First-principles data

According to HSE06, Pca2_1 HfO2:Ce (6.25% of cation sites) with the dopants placed in successive adjacent cation planes perpendicular to the polar phase's c axis (stress-free, Hf30Ce2O64 cell, single domain, axis 1 the long one and 3 along the polarization as counted from fluorite) (remark: not checked against measurements) has an elastic stiffness C11 of 365 GPa, an elastic stiffness C22 of 416 GPa, an elastic stiffness C33 of 406 GPa, an elastic stiffness C23 of 136 GPa, an elastic stiffness C13 of 106 GPa and an elastic stiffness C12 of 144 GPa.